Simulation summary

According to HSE06, interstitial C near the interface of nitrided SiO2 on 4H-SiC(11-20) (5.3 Å into the amorphous SiO2 from interface 2, bonded to 1 O + 1 Si at charge +2, bonded to 1 O + 2 Si at charge -1) (remark: one site in one model; one charge is only metastable; includes a wider rearrangement of the stack; this method missed its lab check; includes rebonding) has an E_vert(-1 → 0) − EV in 4H-SiC of 1.04 eV, a relaxation energy after the vertical transition from charge -1 to 0 of 2.39 eV and a ΔQ between the relaxed geometries of charge states 0 and -1 of 9.0 amu^½ Å.

According to HSE06, a near-interface V_Si at Al₂O₃/4H-SiC(0001) (depth 3.3 Å in 4H-SiC from interface 1, Si-face (0001) 4H-SiC/Al₂O₃, 4-fold C-coordinated site) (remark: one site in one model; one charge is only metastable; this method missed its lab check) has an E_vert(-3 → -4) − EV in 4H-SiC of 3.69 eV, a relaxation energy after the vertical transition from charge -3 to -4 of 0.42 eV, an E_vert(-4 → -3) − EV in 4H-SiC of 2.85 eV, a relaxation energy after the vertical transition from charge -4 to -3 of 0.42 eV and a ΔQ between the relaxed geometries of charge states -3 and -4 of 1.0 amu^½ Å.